{"compound": "underdense amorphous InGaZnO4 of density 5.53 g/cm³", "system": "O atom (bonded to 1 In and 2 Ga; 3.30 Å from the defect) at interstitial H (charge +1; as a hydroxyl; nearest metals Zn at 2.4 Å, Zn at 2.4 Å, Zn at 2.4 Å, Ga at 2.4 Å and In at 2.7 Å)", "method": "LAK on r2SCAN geometries", "remark": "such values missed their lab check; a learned potential made the glass", "C_Q(¹⁷O) [MHz]": 4.85}